amorphous mixed oxide of indium, gallium and zinc in the atomic proportions 1:3:2, In atom (neighbours O at 2.04, 2.17, 2.25 and 2.40 Å; nearest metal Zn at 3.09 Å; 1.6 Å from the defect) with the most spin in its sphere at an O vacancy (charge +1; the missing O was bonded to 2 In and 1 Ga; nearest metals In at 1.6 Å, In at 2.3 Å, Ga at 2.8 Å, Zn at 3.3 Å and Ga at 3.4 Å); LAK on r²SCAN geometries (remark: not checked against measurements; a learned potential made the glass; the isotropic part lacks core polarization; this form is never the stable one in HSE06); isotropic part of the ¹¹⁵In hyperfine tensor 4311 MHz; smallest-magnitude eigenvalue of the In-115 hyperfine matrix 4212 MHz; principal hyperfine parameter Aii of ¹¹⁵In (second largest in magnitude) 4216 MHz; strongest principal hyperfine coupling to the indium-115 nucleus 4506 MHz
amorphous InGaZnO4 (cooled at 3 K/ps), In atom (neighbours O at 2.16, 2.20, 2.22, 2.23, 2.39 and 2.42 Å; nearest metal Ga at 3.15 Å; 2.05 Å from the defect) at an O vacancy (charge +1; the missing O was bonded to 1 In, 1 Ga and 1 Zn; nearest metals Ga at 1.9 Å, In at 2.1 Å, Zn at 2.2 Å, Ga at 3.6 Å and Ga at 3.7 Å); r2SCAN (remark: not checked against measurements; a learned potential made the glass; this method's Ga and In couplings were 30 to 70% too small in two measured radicals; the isotropic part lacks core polarization; this form is never the stable one in HSE06); isotropic part of the ¹¹⁵In hyperfine tensor 272 MHz; smallest-magnitude eigenvalue of the In-115 hyperfine matrix 261 MHz; principal hyperfine parameter Aii of ¹¹⁵In (second largest in magnitude) 262 MHz; strongest principal hyperfine coupling to the indium-115 nucleus 292 MHz
amorphous InGaO_x (In/Ga = 1/1), In atom (neighbours O at 2.13, 2.19, 2.20 and 2.37 Å; nearest metal Ga at 3.13 Å; 2.01 Å from the defect) with the most spin in its sphere at an O vacancy (charge +1; the missing O was bonded to 2 In and 1 Ga; nearest metals In at 2.0 Å, Ga at 3.1 Å, In at 3.1 Å, Ga at 3.2 Å and Ga at 3.2 Å); HSE06 on r²SCAN geometries (remark: not checked against measurements; a learned potential made the glass; this method's Ga and In couplings were 30 to 70% too small in two measured radicals; the isotropic part lacks core polarization; this form is never the stable one in HSE06); isotropic part of the ¹¹⁵In hyperfine tensor 7983 MHz; smallest-magnitude eigenvalue of the In-115 hyperfine matrix 7882 MHz; principal hyperfine parameter Aii of ¹¹⁵In (second largest in magnitude) 7892 MHz; strongest principal hyperfine coupling to the indium-115 nucleus 8174 MHz